Calculated properties

[r²SCAN+rVV10] orthorhombic TaNbB (131) surface (Cmcm, #63): electron work function = 3.8 eV
[r²SCAN] tetragonal Ta₂Si (101) surface (I4/mcm, #140): electron work function = 4.0 eV
[r²SCAN] monoclinic RhSbAs (100) surface (P2₁/c, #14): electron work function = 4.9 eV
[r²SCAN] triclinic Tm₄B₃C₄ (111̄) surface (P1̄, #2): electron work function = 3.1 eV
[r²SCAN] monoclinic Zr₅O₂N₅ (203̄) surface (C2/m, #12): electron work function = 4.0 eV
[r²SCAN] hexagonal ErZnAl (101̄3) surface (P6₃/mmc, #194): electron work function = 3.6 eV
[r²SCAN] Mg2ZrIn3 (P4/mmm), (001) surface: electron work function = 4.2 eV
[r²SCAN] tetragonal LaYIn₆ (113) surface (P4/mmm, #123): electron work function = 3.7 eV
[r²SCAN] Cu2MnSn (Fm-3m), (110) surface: electron work function = 4.5 eV
[r²SCAN] Zr2Se (P63/mmc), (10-10) surface: electron work function = 4.1 eV
[r²SCAN] Hf4AlP (P4/mcc), (102) surface: electron work function = 3.6 eV
[r²SCAN] hexagonal Rh₆Sn₃B₂Bi₂ (101̄0) surface (P6̄2m, #189): electron work function = 4.4 eV
[r²SCAN] Zr2Co2In (P4/mbm), (100) surface: electron work function = 3.7 eV
[r²SCAN] cubic BiNiSe (201) surface (P2₁3, #198): electron work function = 4.5 eV
[r²SCAN] Cu2Al3 (P-3m1), (01-11) surface: electron work function = 4.2 eV
[r²SCAN] cubic Al₅Se₈ (100) surface (F4̄3m, #216): electron work function = 5.9 eV
[r²SCAN] orthorhombic CuRuO₄ (010) surface (Pnc2, #30): electron work function = 6.3 eV
[r²SCAN] tetragonal TcCo₂Ga₄ (112) surface (P4/mmm, #123): electron work function = 4.7 eV
[r²SCAN] hexagonal SrCe₂N₃ (101̄4) surface (P6₃/mmc, #194): electron work function = 2.2 eV
[r²SCAN] cubic KPt₂ (111) surface (Fd3̄m, #227): electron work function = 2.5 eV
[r²SCAN] orthorhombic ordered Ta₀.₇₅Nb₀.₂₅C (201) surface (Cmmm, #65): electron work function = 3.6 eV
[r²SCAN] monoclinic La₂IrAu (201̄) surface (P2₁/m, #11): electron work function = 2.8 eV
[r²SCAN+rVV10] hexagonal Dy₂Sc (101̄3) surface (P6₃/mmc, #194): electron work function = 3.2 eV
[r²SCAN] Zr4N (P-3m1), (01-14) surface: electron work function = 3.1 eV
[r²SCAN] WGeAs (C2/m), (10-1) surface: electron work function = 4.9 eV
[r²SCAN] tetragonal Sc₅CS₄ (310) surface (I4/m, #87): electron work function = 2.8 eV
[r²SCAN] monoclinic Sr₂Al₂Si₃ (101̄) surface (C2/m, #12): electron work function = 3.3 eV
[r²SCAN] Fe3Ge (Pm-3m), (111) surface: electron work function = 4.7 eV
[r²SCAN+rVV10] orthorhombic CaAuIn₂ (010) surface (Cmcm, #63): electron work function = 3.3 eV
[r²SCAN] Th2Ge (I4/mcm), (111) surface: electron work function = 3.2 eV
[r²SCAN] Nb6Si5 (Ibam), (170) surface: electron work function = 4.2 eV
[r²SCAN] PdIn (Pm-3m), (111) surface: electron work function = 4.4 eV